DFT results

When Ba1 Co2 O8 P2 (P-3, no. 147) (gap: own, wavelength: 589, thickness: 500) is calculated with r2SCAN+U, the calculated absorption onset offset E_onset − Eg is 0.10 eV, the calculated Kane parameter Ep for the transition across the lowest direct bandgap is 0.03 eV, the 589 nm refractive index is 1.68 and the Δn at 589 nm is 0.016.

We ran r2SCANh on Na2 O4 Os1 (P-62m, no. 189) and found that its mean atomic volume is 12 Å3/atom.

When CuCd2InS4 (I-42m) is calculated with DD-RSH-CAM with spin-orbit coupling, the calculated electronic band gap is 2.1 eV.

We ran r2SCAN+DMFT at 600 K with no U on the anions and a fixed double counting, paramagnetic, from the conductivity under 0.5 eV on Ga1 Mn7 N2 (P4/mmm, no. 123) and found that its plasma energy from the DMFT conductivity integrated up to 0.5 eV is 3.36 eV.

When the (20-21) surface plane of Cs2 Ge3 O9 Sn1 (P63/m, no. 176) is calculated with DFT-r2SCAN (remark: may be polar), the E_surf is 1.2 J/m2.

When Bi1 Ge2 In1 (I-42d, no. 122) is calculated with r2SCAN+rVV10, the mean atomic volume is 30 Å3/atom.

In the lab, V2O3 (R-3c) shows a bulk modulus of 173.5 GPa. We ran r2SCAN+U on monoclinic vanadium sesquioxide and found that its bulk elastic modulus is 216 GPa.

We ran DFT-HSE06 on CuAlP2S6 (R3) and found that its calculated Eg^dir is 3.36 eV.

When Ga1 P1 Sc2 (Cmcm, no. 63) is calculated with DFT-r2SCAN, the bulk elastic modulus is 88 GPa.

We ran r2SCAN+rVV10 on In1 S3 Sc1 (R3c, no. 161) and found that its total magnetic moment per atom is 0.0 μB/atom.

We ran DFT-r2SCAN on the (210) surface plane of B27-titanium monoboride and found that its E_surf is 2.9 J/m2.

When magnesium hafnate (MgHfO3) (R-3, no. 148) (temperature: 300) is calculated with Boltzmann equation in r2SCAN, the average lattice thermal conductivity at 300 K (r2SCAN) is 9.41 W/(m·K), the lattice thermal conductivity along the least conductive direction at 300 K (BTE, r2SCAN) is 9.35 W/(m·K), the lattice thermal conductivity anisotropy ratio κ_max/κ_min at 300 K (BTE, r2SCAN) is 1.02, the average phonon broadening relative to mode frequency at 300 K from the BTE with the r2SCAN functional is 1.74 % and the r2SCAN BTE coherent share of κ_lat at 300 K is 3.32 %.